DFT results

CoNi$_2$Te$_2$ in #72 was studied in HSE06, where its density of states within about 0.2 eV of the Fermi level equals 0.340 states/eV per atom.

Ni$_3$ZnAl$_2$ in #123 was studied in PBEsol, where its density of states within about 0.2 eV of the Fermi level equals 0.461 states/eV per atom, its shear modulus (Hill average) equals 63.57 GPa, its Young's modulus (Hill average) equals 169.8 GPa, its elastic constant C11 equals 204.0 GPa, its elastic constant C12 equals 155.2 GPa and its elastic constant C13 equals 158.1 GPa.

ordered Ta$_{0.2}$Nb$_{0.8}$Mo in #123 was studied in BEEF-vdW, where its density of states within about 0.2 eV of the Fermi level equals 0.667 states/eV per atom.

YZnNiGe$_2$ in #119 was studied in LDA, where its density of states within about 0.2 eV of the Fermi level equals 0.232 states/eV per atom.

A (110)-cut slab of CaY$_2$Ru (slab thickness of about 10 Å, surface indexed in the ordered cell) was studied in PBEsol, where its density of states within about 0.2 eV of the Fermi level equals 0.975 states/eV per atom.

Within r2SCAN+SOC, a Mg$_2$PdAl(0001) slab in #194 (slab thickness = 17.2 Å) is found to have a density of states within about 0.2 eV of the Fermi level of 0.306 states/eV per atom.

Within LDA, the (10-10) surface of WPt5 in R32 (4.2 Å film) is found to have a density of states within about 0.2 eV of the Fermi level of 0.896 states/eV per atom.

Within PBEsol+SOC, a rock-salt CeSb(001) slab (slab thickness = 6.3 Å) is found to have a density of states within about 0.2 eV of the Fermi level of 4.447 states/eV per atom, a largest spin moment on one atom of 0.776 μB and a largest orbital moment on one atom, in size of 0.760 μB.

Within HSE12s+SOC, Ti$_2$RuAu in #123 is found to have a density of states within about 0.2 eV of the Fermi level of 0.705 states/eV per atom and a mean Fermi velocity of 3.957 10⁵ m/s.

a NbW$_2$Mo(110) slab in #225 (slab thickness = 11.2 Å) was studied in r2SCAN+SOC, where its density of states within about 0.2 eV of the Fermi level equals 0.676 states/eV per atom.

The (001) surface of Ta2Cr in I4/mmm (14.5 Å film) was studied in HSE06, where its density of states within about 0.2 eV of the Fermi level equals 0.592 states/eV per atom.

Within HSEsol, an YNi$_2$CuGa$_4$(11$\bar{2}$0) slab in #166 (slab thickness = 6.1 Å) is found to have a density of states within about 0.2 eV of the Fermi level of 0.309 states/eV per atom.

SrGaN in #129 was studied in HSE06, where its density of states within about 0.2 eV of the Fermi level equals 0.138 states/eV per atom.

a Ta$_4$NbC$_4$(001) slab in #87 (slab thickness = 8.9 Å) was studied in r2SCAN (remark: doubtful), where its density of states within about 0.2 eV of the Fermi level equals 0.373 states/eV per atom.

Within PBEsol, a (110)-cut slab of Nb$_4$VC$_5$ (slab thickness ca. 9 Å, Miller indices {321} referred to the underlying cubic lattice) is found to have a density of states within about 0.2 eV of the Fermi level of 0.450 states/eV per atom.

Within HISS, K$_2$AlF$_6$ in #164 (remark: doubtful: a missing or small moment may come from starting with too little spin, or none) is found to have a density of states within about 0.2 eV of the Fermi level of 1.020 states/eV per atom.

The (11-20) surface of C40 TiSi2 in P6222 (8.6 Å film) was studied in PBEsol, where its density of states within about 0.2 eV of the Fermi level equals 0.552 states/eV per atom.

Within HISS, a HfTaGe(001) slab in #139 (slab thickness = 14.6 Å) is found to have a density of states within about 0.2 eV of the Fermi level of 0.307 states/eV per atom.

The (110) surface of Ca4Mg in P-421c (9.9 Å film) was studied in PBEsol (remark: doubtful), where its density of states within about 0.2 eV of the Fermi level equals 1.101 states/eV per atom.

Within LDA, a (001)-cut slab of ScTiSi (approximately 7 Å thick, indexed in the ordered unit cell, with Y on the outermost Sc sites) is found to have a density of states within about 0.2 eV of the Fermi level of 0.767 states/eV per atom.

a HfZrCoAs(001) slab in #11 (slab thickness = 14.0 Å) was studied in r2SCAN, where its density of states within about 0.2 eV of the Fermi level equals 0.788 states/eV per atom.

Within HSE06, the (110) surface of ZrPdAg in I4mm (7.4 Å film) is found to have a density of states within about 0.2 eV of the Fermi level of 0.545 states/eV per atom.

Within PBEsol, TiNb$_2$C$_2$ in #15 is found to have a density of states within about 0.2 eV of the Fermi level of 0.594 states/eV per atom, a shear modulus (Hill average) of 107.7 GPa, a Young's modulus (Hill average) of 277.0 GPa, a Poisson's ratio (Hill average) of 0.285, a longitudinal speed of sound in a polycrystal of 7.264 km/s and a transverse speed of sound in a polycrystal of 3.981 km/s.

Within LDA, a Ti$_4$In(010) slab in #71 (slab thickness = 3.9 Å) is found to have a density of states within about 0.2 eV of the Fermi level of 1.367 states/eV per atom.

A (010)-cut slab of Ta$_2$NbAsP$_2$ (film thickness ca. 15 Å, Miller–Bravais indices {10-10} in the hexagonal parent, V substitution at the outermost Ta positions) was studied in r2SCAN, where its density of states within about 0.2 eV of the Fermi level equals 0.295 states/eV per atom, its spin polarisation near the Fermi level equals 63.63 % and its largest spin moment on one atom equals 1.882 μB.

a Hf$_2$Au$_3$(110) slab in #139 (slab thickness = 7.3 Å) was studied in HISS, where its density of states within about 0.2 eV of the Fermi level equals 0.524 states/eV per atom.

The (0001) surface of RuRh in P-3m1 (17.1 Å film) was studied in HSE06, where its density of states within about 0.2 eV of the Fermi level equals 0.833 states/eV per atom.

a Sc$_3$NiZn$_2$(010) slab in #65 (slab thickness = 13.7 Å) was studied in HSE06 (remark: doubtful), where its density of states within about 0.2 eV of the Fermi level equals 0.472 states/eV per atom.

Within HSE06, Nb$_5$W$_4$ in #139 is found to have a density of states within about 0.2 eV of the Fermi level of 0.680 states/eV per atom.

Within PBEsol, a (11$\bar{2}$0)-cut slab of Y$_2$PtTe (approximately 10 Å thick, indexed in the ordered unit cell, with Pd on the outermost Pt sites) is found to have a density of states within about 0.2 eV of the Fermi level of 0.575 states/eV per atom.

Within r2SCAN, a Ca$_3$Pd$_4$Sn$_2$(010) slab in #12 (slab thickness = 4.5 Å) (remark: doubtful) is found to have a density of states within about 0.2 eV of the Fermi level of 0.369 states/eV per atom.

a Sr$_3$Rh$_4$Zn$_2$(001) slab in #12 (slab thickness = 8.3 Å) was studied in r2SCAN, where its density of states within about 0.2 eV of the Fermi level equals 0.923 states/eV per atom.